At the r2SCAN ΔSCF on HSE06 geometries level, a Si atom (bonded to 4 O at 1.60 to 1.64 Å; 3.4 Å from the defect's centre; 1.2 Å into the amorphous SiO2 from the interface) at an O vacancy (charge 0; 2.9 Å into the amorphous SiO2 from the interface) in a stack of model 2 of an amorphous SiO2 film on amorphous InGaZnO4 (remark: atoms' shifts narrowly missed their lab check; one small model of the interface; includes a wider rearrangement of the stack; atoms move off their sites; the carrier is trapped on other atoms nearby; the frozen core made Si's shifts 12% too large in test molecules) shows a core-level Si 2p binding-energy shift (relative to the mean line inside the amorphous SiO2 without the defect) of -0.46 eV. At the r2SCAN+rVV10 level, the reaction N-H* + N-Ti(OiPr)3* → (N)2Ti(OiPr)2* + iPrOH (later ligand exchange; following N-H* + Ti(OiPr)4 → N-Ti(OiPr)3* + iPrOH; the grafted Ti is bonded to one NH of the surface) on β-Si3N4(0001) surface with 6.0 NH2/nm² and 6.0 NH/nm² (1.50 nm² supercell) (remark: not checked against measurements) shows a reaction energy (to the separated products, at the best site found) of 1.22 eV. At the rev-vdW-DF2 level, the surface reaction CH3C(CH2)2NH2_ads → CH3C(CH)(CH2)NH2_ads + H_ads on single-crystal Pt(111) (remark: this method missed its lab check) shows an activation barrier from the adsorbed reactant of 1.27 eV. At the PBEsol ΔSCF on r2SCAN geometries level, an N atom (bonded to 1 N at 1.40 Å and 3 Ti at 2.00 to 2.08 Å; bonded to the added N; in the electrode's outer plane) at interstitial N (in the electrode's outer plane) in a stack of monoclinic HfO2(010) between TiN(001) electrodes with 7.5 more O per nm² (remark: atoms' shifts narrowly missed their lab check; one small model of the interface; includes a wider rearrangement of the stack) shows a core-level N 1s binding-energy shift (relative to the same atom without the defect) of 1.10 eV, an initial-state part of the N 1s shift (relative to the same atom without the defect) of 0.74 eV and a final-state (screening) part of the N 1s shift (relative to the same atom without the defect) of 0.36 eV. According to r2SCAN+rVV10, the band of the O-H stretch of hydrogen-bonded OH bonded to Si (one mode per cell) at the reacting site after the step O-SiMe3* + MgCp2 → O-Mg(C5H5)* + Si(C5H5)Me3 (earlier: SiMe3(NMe2) binds at O-H and loses NMe2 as HNMe2) on Q³ α-cristobalite SiO2(101) surface (4.9 SiOH nm⁻²) (cell area 1.6 nm²) (remark: such values missed their lab check in r2SCAN+rVV10; the product may have lower forms) has a harmonic wavenumber of 3556 cm-1 and a harmonic wavenumber with D in place of H of 2592 cm-1. According to r2SCAN+rVV10, zinc blende Zn0.67Mg0.33O doped with Sn on 4.17% of cation sites, charge-compensated by cation vacancies on 4.17% of cation sites (zero stress, one Zn28Mg16Sn2O48 special quasirandom structure (SQS)) has an effective coordination number of Zn of 3.9, a mean bond length of Zn of 1.964 Å, an effective coordination number of Mg of 3.9, a mean bond length of Mg of 1.956 Å, an effective coordination number of Sn of 3.9 and a mean bond length of Sn of 1.969 Å. According to RPBE on rescaled rev-vdW-DF2 geometries, B absorbed interstitially below the ferromagnetic Ni(100) surface (most stable subsurface site within 2.15 Å of the surface, 1.8 B per nm²) (remark: the same calculation in rev-vdW-DF2 missed its lab check on pure metals; a host atom moved far off its site) has an absorption energy (B taken from gaseous BH3 minus 3/2 H2, negative if exothermic) of -1.23 eV and an energy relative to B on the surface of 0.27 eV. At the RPBE//rev-vdW-DF2 level, Al(CH2CHCH2) adsorbate on Ni2Al3(10-11), Al-terminated (remark: the same calculation in rev-vdW-DF2 missed its lab check) shows a formation energy (against Al(s), CH4(g) and H2(g)) of 3.04 eV. According to r2SCAN meta-GGA, a pair made of aluminum substituting for yttrium and nitrogen substituting for oxygen in bixbyite yttrium sesquioxide (most stable configuration of each charge state) (remark: the supercell may bias an open shell's anisotropy; not checked against measurements) has a lowest principal value of the elastic dipole (positive if it expands the crystal) (charge +2, Fermi level at the valence band top) of -11.0 eV, a middle principal value of the elastic dipole (positive if it expands the crystal) (charge +2, Fermi level at the valence band top) of -3.2 eV and a highest principal value of the elastic dipole (positive if it expands the crystal) (charge +2, Fermi level at the valence band top) of 3.1 eV. At the DFT (PBEsol) level, a cluster of 5 rhenium atoms on a bare (10-10)-oriented wurtzite ZnO substrate (unreacted adsorbed state) (remark: the same calculation in r2SCAN+rVV10 missed its lab check; rests on an intact structure that is metastable against reacting with the surface; the flat form isn't level) shows an energy of the heaped or upright form less the flat-lying form of -1.89 eV. According to r2SCAN meta-GGA, an O atom (bonded to 4 In; 3.59 Å from the defect) at interstitial H (charge -1; as a hydroxyl; nearest metals In at 2.6 Å, Zn at 2.6 Å, In at 2.6 Å, In at 2.9 Å and Zn at 2.9 Å) in amorphous In-Zn mixed oxide with a molar In-to-Zn ratio of 1:1 (remark: such values missed their lab check; a learned potential made the glass; metals trap two of the electrons, and in HSE06 such forms are almost never as stable as charge +1; includes a lasting rearrangement of the glass) has a quadrupole coupling C_Q of ¹⁷O of -1.95 MHz and a field-gradient asymmetry η of 0.50. At the ωB97M-V//r2SCAN+rVV10 level, the reaction H2(g) + C2H5* → H* + C2H6(g) (exchange with a surface group; the molecule's H atom bonds to the surface group's C atom, and the rest of the molecule stays on the surface) at a surface Al atom on otherwise bare AlN(10-10) (neighbouring N atom carrying H, lateral cell area 1.23 nm²) (remark: not checked against measurements) shows an activation barrier (from the adsorbed state) of 1.12 eV, a transition-state energy (relative to the separated reactants) of 0.83 eV and a reverse barrier (from the adsorbed products) of 1.43 eV. At the r2SCAN meta-GGA level, a Ga atom (neighbours O at 1.80, 1.87, 1.87 and 1.91 Å; nearest metal Ga at 3.13 Å) in amorphous In-Ga-Zn oxide (In:Ga:Zn = 2:3:1) (defect-free, quenched sample 4) (remark: not checked against measurements; a learned potential made the glass) shows an initial-state Ga 1s binding-energy shift (relative to its element's mean in the defect-free film) of 0.37 eV. According to r2SCAN molecular dynamics, the recoil ejection of O from the surface of clean Al(110) + 8.9 O/nm² (0.90 nm² slab at 0 K, outermost O with 2 bonds to substrate Al, launched at 11.0 eV along the outward normal, single run) has a force pulling the O back (at 60.84 fs) of 0.50 eV/Å and a force pulling the O back (at 79.02 fs) of 0.19 eV/Å. At the r2SCAN+rVV10 level, a surface O atom (bonded to 2 Hf, and to Si of the adsorbate; 0.1 Å above the adsorbate-free surface's top heavy atom) beside reacted SiMe3F (split into C3H9Si (on O) and F (on Hf)) on clean monoclinic HfO2(-111) surface (surface coverage 0.76 nm⁻²) (remark: other products may be lower) shows a shortest bond length O-Hf of 2.15 Å, a longest bond length O-Hf of 2.17 Å and a bond length O-Si (to the adsorbate) of 1.67 Å. At the level of a collision-limit estimate on PBE0-D3(BJ), the gas-phase reaction Ru(C2Me2)(CO)4 → Ru(CO)4 + butyne (C2Me2: 2-butyne, butyne: 2-butyne) (remark: not checked against measurements) shows a log10 of an upper bound on the high-pressure rate constant in s⁻¹ (200 °C) of 7.1 and a log10 of an upper bound on the high-pressure rate constant in s⁻¹ (300 °C) of 9.2.